Calculated properties

* monoclinic ZrO2 (P2_1/c), substitutional germanium on the zirconium site, charge state q = 0: r2SCAN separation between germanium and its 7th closest neighboring oxygen atom 2.86 Å, Ge–O stretching force constant for the 7th nearest O atom -1.6 eV/Å²